Calculated properties

## TaN (P-62m), (11-20) surface, ε-phase structure, 15.6 Å slab, relaxed in the 1×1 cell, cut between atomic planes 1.58 Å apart, with N outermost on one side and Ta on the other, on the side cut with N outermost, for the N atom 0.11 Å below the outermost atom
r²SCAN results
remark: may depend on the slab's thickness; r2SCAN probably overstates the clean faces' magnetism; the clean faces are a reconstruction, which may need heat to form
outward displacement from the bulk site: -0.04 Å
lateral displacement from the bulk site: 0.00 Å
Bader charge: -1.64 e
shortest N-Ta distance: 2.184 Å

## the reaction ZrF4* + AlI2* → AlFI2* + ZrF3* on Al-terminated D023-ZrAl3(110)
rev-vdW-DF2 results
remark: this method missed its lab check
activation barrier from the separately adsorbed reactants: 0.84 eV

## orthorhombic antipolar ZrO$_{2}$ (space group No. 61, Pbca) containing strontium on 6.25% and niobium on 12.5% of its cation sites, stress-free, one quasi-random Zr26Nb4Sr2O64 cell
HSE06 on r2SCAN+rVV10 geometries results
remark: not checked against measurements
calculated band gap (counting any defect levels): 4.04 eV

## a-InGaZnO (In:Ga:Zn = 1:4:1), 13 non-hydroxyl O atoms (those within 4 Å of the defect) at interstitial H (charge +1; as a hydroxyl; nearest metals Ga at 2.4 Å, In at 2.7 Å, Ga at 3.0 Å, Zn at 3.1 Å and Ga at 3.4 Å)
r²SCAN results
remark: not checked against measurements; a learned potential made the glass; without the cell's charged background, about 0.2 eV higher per unit of positive charge
mean initial-state O 1s binding-energy shift (relative to the same atoms without the defect): 0.15 eV

## the aqueous conversion of [GeF(H2O)2]⁺ (trigonal pyramidal, singlet) to [GeF(H2O)4]⁺ (square pyramidal, singlet), balanced by liquid water
r2SCAN-D4/SMD//B3LYP-D4 with no outer waters results
remark: not checked against measurements
standard Gibbs energy change at 25 °C: 16.4 kJ/mol

## a-InGaZnO (In:Ga:Zn = 2:3:1), O atom (of a hydroxyl; neighbours In at 2.09 Å (which has 6 O), Ga at 2.15 Å (5 O), In at 2.29 Å (6 O); H at 0.978 Å; 0.98 Å from the defect) at interstitial H (charge +1; as a hydroxyl; nearest metals Ga at 2.5 Å, In at 2.6 Å, Ga at 2.7 Å, In at 2.9 Å and Ga at 2.9 Å)
r²SCAN results
remark: such values missed their lab check; a learned potential made the glass
quadrupole coupling C_Q of ¹⁷O: -6.13 MHz
field-gradient asymmetry η: 0.30

## the gas-phase ion-pair formation e⁻ + InMe(Me-amd) → InMe⁺ + Me-amd⁻ + e⁻, Me-amd: N,N'-dimethylacetamidinato
CCSD(T)//ωB97X-D3(BJ) results
remark: not checked against measurements
thermochemical threshold energy at 0 K: 7.65 eV

## amorphous Ta$_{2}$O$_{5}$ with 4.7 OH groups per square nanometer, reaction O-Hf(NMe2)3* + H2O → O-Hf(NMe2)2(OH)* + HNMe2 (co-reactant's ligand exchange; following O-H* + Hf(NMe2)4 → O-Hf(NMe2)3* + HNMe2; the grafted Hf is bonded to one O and one OH of the surface), 1.27 nm² cell
r2SCAN+rVV10 results
remark: one patch of a glass that a learned potential made; the starting surface has a lower form
H-N distance at the transition state (a bond that the reaction forms): 1.58 Å
Hf-O distance at the transition state (a bond that the reaction forms): 3.39 Å
O-H distance at the transition state (a bond that the reaction breaks): 1.06 Å
Hf-N distance at the transition state (a bond that the reaction breaks): 2.17 Å
lower bound on the transition state's imaginary frequency: 183 cm-1